Task: estimate the r2SCAN+D3(BJ)-ATM result for the neutral Cd_Sn defect (site 1 of 2) in monoclinic Cu2Cd3Sn3O8 [C2] (32 atoms per supercell, pure elements as reference) (remark: doubtful: it includes the strain energy of another functional's geometry).
Answer: ΔE_f 1.2 eV

Task: estimate the MS2 result for the neutral V_Co defect (4-fold site) in spinel Co3O4 (supercell of 28 atoms).
Answer: M_tot per cell 0.952 Bohr magnetons and maximum site-projected spin moment 2.543 Bohr magnetons

Task: estimate the PBEsol+D3(BJ) result for the (11-20) surface of AlBN2 [P3m1] (7.1 Å film).
Answer: VBM depth below vacuum 5.0 eV

Task: estimate the GGA-PBE result for monoclinic TiSe2O6 [P21/c] (remark: doubtful: it includes the strain energy of another functional's geometry).
Answer: E_f -1.5 eV per atom

Task: estimate the GGA-PBE result for the (010) orthorhombic ordered Hf0.4Zr0.6N surface [Immm] (6.8-Å-thick slab) (remark: doubtful: it includes the strain energy of another functional's geometry).
Answer: E_surf 1.4 J/m²

Q: What does GGA-PBEsol give for Cu substituting for Ca in cotunnite-type CaH2 [Pnma] (1 in 8) (remark: doubtful: the moment doesn't fit the electron count, so bands are partly filled on this k-mesh)?
A: The M_tot per cell is 0.758 Bohr magnetons and the maximum site-projected spin moment is 0.221 Bohr magnetons.

Q: What does MACE-MPA-0 (machine-learned potential) give for the neutral Ga_i defect in cubic GaAs (54-atom supercell, As-rich conditions)?
A: The ΔE_f is 2.9 eV.

Task: estimate the vdW-DF result for the neutral V_Ge defect in chalcopyrite-type ZnGeP2 (32 atoms per supercell, pure elements as reference) (remark: doubtful: it includes the strain energy of another functional's geometry).
Answer: ΔE_f 3.5 eV